Crystal & Symmetry & Method & Bulk modulus [GPa] & observed \\
\hline
Ta & #229 & MS2 & 209 & bulk modulus 196.3 GPa (bcc, polycrystal, 298 K) \\
κ-AlCo3C & Pm-3m & PBEsol & 257 & - \\